barium calcium fluoride Ba<sub>2</sub>CaF<sub>6</sub> (#225) by HSE06 => total magnetic moment per atom 0.0 μB/atom
Y-Ga compound YGa (#63) by r²SCAN => total magnetic moment per atom 0.1 μB/atom
YBi<sub>2</sub>O<sub>4</sub>Cl (#123) by PBE => total magnetic moment per atom 0.0 μB/atom
RbTlF4 (P4/mmm) by HSE06 => total magnetic moment per atom 0.0 μB/atom
titanium oxide Ti<sub>2</sub>O (#141) by r²SCAN => total magnetic moment per atom 0.0 μB/atom
SrRu2GeSi (Fdd2) by r²SCAN => total magnetic moment per atom 0.0 μB/atom
TiBeP (P63/mmc) by r²SCAN => total magnetic moment per atom 0.0 μB/atom
lanthanum bismuth iron oxide LaBi<sub>3</sub>Fe<sub>4</sub>O<sub>12</sub> (#6) by r²SCAN => total magnetic moment per atom 0.0 μB/atom
Ca-Pd-Ga compound CaPdGa<sub>2</sub> (#63) by r²SCAN => total magnetic moment per atom 0.0 μB/atom
lithium iron oxide Li<sub>3</sub>Fe<sub>2</sub>O<sub>5</sub> (#9) by r²SCAN+U => total magnetic moment per atom 0.1 μB/atom
Hf-Co-Cu-Al compound HfCoCuAl (#156) by r²SCAN => total magnetic moment per atom 0.3 μB/atom
Th-Pt compound ThPt<sub>2</sub> (#62) by PBE => total magnetic moment per atom 0.0 μB/atom
Fe(O<sub>2</sub>)F<sub>6</sub> (#2) by r²SCAN+rVV10 => total magnetic moment per atom 0.1 μB/atom
La-Ir-Zn compound La<sub>2</sub>Ir<sub>2</sub>Zn (#127) by r²SCAN => total magnetic moment per atom 0.0 μB/atom
Au-Be compound Au<sub>7</sub>Be (#12) by r²SCAN => total magnetic moment per atom 0.0 μB/atom
lutetium iridium germanide LuIrGe (#189) by r²SCAN => total magnetic moment per atom 0.0 μB/atom